Calculated properties

compound	space group	system	lab value	theory	remark	result
BiCl3	-	sheet, -1.6% uniaxial strain in its plane, at right angles to a shortest lattice vector	-	revPBE	doubtful	hole conductivity effective mass (directional harmonic mean) 9.220 m_0
SnS	Cmce	-	SnS (orthorhombic, Pnma): hole mass = 0.95 m_e (density-of-states)	rev-vdW-DF2	-	hole conductivity effective mass (directional harmonic mean) 0.218 m_0
barium calcium titanium oxide BaCaTi2O6	Fm-3m	(001)-plane biaxial strain: -2.4%	-	DFT (PBEsol)	doubtful	hole conductivity effective mass (directional harmonic mean) 1.101 m_0
calcium zinc oxide CaZn3O4	Pmm2	-	-	DFT (r2SCAN)	-	hole conductivity effective mass (directional harmonic mean) 5.065 m_0; relative energy vs. I-42m ordering 11.92 meV/atom
potassium lanthanum titanium oxide KLaTi2O6	Amm2	-	-	DFT (PBE)	doubtful	hole conductivity effective mass (directional harmonic mean) 1.276 m_0
barium zinc sulfide Ba2ZnS3	Pnma	-1.5% equibiaxial strain in (001), other strain components zero	-	WC	-	hole conductivity effective mass (directional harmonic mean) 0.660 m_0; strain energy 4.453 meV/atom; avg. in-plane stress (+ = tension) -1.935 GPa
potassium yttrium sulfide KYS2	R-3m	+0.5% [11-20] uniaxial strain	-	LAK	-	hole conductivity effective mass (directional harmonic mean) 0.642 m_0
potassium gold sulfide KAu3S2	C2/m	(001)-plane biaxial strain: -1.5%	-	DFT (PBE)	doubtful	hole conductivity effective mass (directional harmonic mean) 0.348 m_0
GaAlPAs	Pmm2	-2.4% [010] uniaxial strain, lateral dimensions fixed	-	rSCAN	-	hole conductivity effective mass (directional harmonic mean) 0.248 m_0; strain energy 6.498 meV/atom; uniaxial stress σ (positive in tension) -4.068 GPa
AsAl2BN4	Cm	-	-	SCAN	-	hole conductivity effective mass (directional harmonic mean) 1.021 m_0
barium strontium titanium oxide BaSrTi2O6	Fm-3m	-	-	DFT (PBEsol)	doubtful	hole conductivity effective mass (directional harmonic mean) 1.100 m_0
ordered Si0.5Ge2.5N4	Pm	-	-	vdW-DF-cx	doubtful	hole conductivity effective mass (directional harmonic mean) 8.297 m_0
Ge3Se2S4	P-1	-	-	r2SCAN+D3(BJ)	doubtful	hole conductivity effective mass (directional harmonic mean) 0.805 m_0
ZrSiC2	P3m1	-	-	DFT (PBE)	-	hole conductivity effective mass (directional harmonic mean) 0.238 m_0
ordered WS1.75Se0.25	P3m1	-3% [11-20] uniaxial strain, lateral dimensions fixed	-	DFT (r2SCAN)	-	hole conductivity effective mass (directional harmonic mean) 0.936 m_0
Al5B2As7	R3m	-	-	DFT (r2SCAN)	-	hole conductivity effective mass (directional harmonic mean) 0.217 m_0
K3PS2Se2	Fmm2	-	-	DFT (r2SCAN)	-	hole conductivity effective mass (directional harmonic mean) 1.263 m_0; shear modulus (VRH average) 7.84 GPa; modulus of elasticity (Hill average) 20.55 GPa
Mg2Zn2Se3Te	P3m1	-	-	DFT (LDA)	-	hole conductivity effective mass (directional harmonic mean) 0.409 m_0
Ba3ZrTi2O9	Pmm2	-	-	DFT (r2SCAN)	doubtful	hole conductivity effective mass (directional harmonic mean) 1.331 m_0
scandium niobium oxide ScNbO4	P-4m2	-	-	DFT (PBEsol)	-	hole conductivity effective mass (directional harmonic mean) 1.246 m_0
ordered MgS0.4Se0.6	I-4m2	-	-	DFT (PBE)	doubtful	hole conductivity effective mass (directional harmonic mean) 0.612 m_0
cubic PbZrO3	Pm-3m	-	-	DFT (PBE)	doubtful	hole conductivity effective mass (directional harmonic mean) 1.641 m_0
lithium cadmium chloride Li6CdCl8	Fm-3m	-	-	DFT (LDA)	doubtful	hole conductivity effective mass (directional harmonic mean) 1.238 m_0
indium gallium aluminum oxide InGaAl2O6	R3	-	-	DFT (PBE)	-	hole conductivity effective mass (directional harmonic mean) 1.899 m_0
α-NaAlO2	R-3m	(0001)-plane biaxial strain: +2.4%	-	DFT (PBE)	-	hole conductivity effective mass (directional harmonic mean) 2.173 m_0; strain energy 12.66 meV/atom; avg. in-plane stress (+ = tension) 8.514 GPa
indium gallium aluminum arsenide In2Ga2Al3As7	I-4m2	-	-	DFT (PBE)	-	hole conductivity effective mass (directional harmonic mean) 0.092 m_0
high quartz (SiO2)	-	+1.5% equibiaxial strain in (10-10), other strain components zero	-	DFT (PBEsol)	doubtful	hole conductivity effective mass (directional harmonic mean) 2.749 m_0
yttrium niobium oxide YNbO4	P-4m2	-	-	PW91	-	hole conductivity effective mass (directional harmonic mean) 1.395 m_0
yttrium copper indium oxide YCu2InO4	P-3m1	-	-	DFT (PBEsol)	doubtful	hole conductivity effective mass (directional harmonic mean) 3.474 m_0
scheelite SrWO4	I4_1/a	-	-	SCAN	-	hole conductivity effective mass (directional harmonic mean) 2.475 m_0
Mg2Zn2S3Se	P3m1	-	-	BLYP	-	hole conductivity effective mass (directional harmonic mean) 0.429 m_0
Si2P2O	Cmc2_1	(001)-plane biaxial strain: +1%	-	DFT (PBE)	-	hole conductivity effective mass (directional harmonic mean) 0.887 m_0; strain energy 1.344 meV/atom; avg. in-plane stress (+ = tension) 1.173 GPa